Computed values

[DFT-HSE06] wurtzite GaN [P63mc], F on N's site next to Ge on Ga's site, net spin 1 μB at charge +2 and 0 μB at charge +1 (remark: one charge is never the lowest (negative U); the pair isn't bound at some charges; such values missed their lab check): free-to-bound emission linewidth at 0 K (electron capture in charge state +2) = 0.45 eV
[HISS] InGaZnO4 (IGZO) [P2/m, #10], substitutional aluminum on the zinc site complexed with the indium vacancy, cation-ordered model, 6-fold O-coordinated In site, mean neighbour distance 2.19 Å, spin moment 1 μB at charge -1 and 0 μB at charge -2 (remark: such values missed their lab check): free-to-bound emission linewidth at 0 K (electron capture in charge state -1) = 0.53 eV
[HISS] baddeleyite (zirconia), substitutional nickel on the zirconium site, N↑ − N↓ equivalent to 2 μB at q = +2 and 1 μB at q = +1, higher-lying local minimum at q = +2 (remark: the same atoms are lower as another defect; a lower electronic state was found; such values missed their lab check): free-to-bound emission linewidth at 0 K (electron capture in charge state +2) = 0.59 eV
[HISS] α-alumina, substitutional fluorine on the oxygen site complexed with the oxygen vacancy, total magnetic moment 1 μB for q = +2 and 0 μB for q = +1 (remark: the pair isn't bound at some charges; such values missed their lab check): free-to-bound emission linewidth at 0 K (electron capture in charge state +2) = 0.77 eV, PL FWHM (0 K, hole capture, initial charge +1) = 0.81 eV
[DFT-HSE06] 4H-silicon carbide, substitutional magnesium on the silicon site complexed with substitutional magnesium on the silicon site, h and k Si sites, moment 2 μB for q = 0 and 3 μB for q = -1, metastable structure for q = -1 (remark: the spin is unsure; may be a broken-symmetry spin state; such values missed their lab check): free-to-bound emission linewidth at 0 K (electron capture in charge state 0) = 0.35 eV, PL FWHM (0 K, hole capture, initial charge -1) = 0.34 eV
[HISS] bixbyite indium oxide, substitutional gallium on the indium site complexed with the indium vacancy, on In bonded to 6 O at 2.19 Å on average and In bonded to 6 O at 2.19 Å on average, magnetization 3 μB per cell at charge +2 and 2 μB per cell at charge +1 (remark: the same atoms are lower as another defect; such values missed their lab check): free-to-bound emission linewidth at 0 K (electron capture in charge state +2) = 0.50 eV
[DFT-HSE06] rutile germanium dioxide, substitutional osmium on the germanium site, total magnetic moment 3 μB for q = +1 and 2 μB for q = 0 (remark: the spin is unsure; such values missed their lab check): free-to-bound emission linewidth at 0 K (electron capture in charge state +1) = 0.54 eV, PL FWHM (0 K, hole capture, initial charge 0) = 0.54 eV
[DD-r²SCAN] α-quartz SiO2 [P3221], P on Si's site next to interstitial O, net spin 1 μB at charge 0 and 0 μB at charge -1, in a metastable form at charge -1 (remark: such values missed their lab check): free-to-bound emission linewidth at 0 K (electron capture in charge state 0) = 0.76 eV, PL FWHM (0 K, hole capture, initial charge -1) = 0.73 eV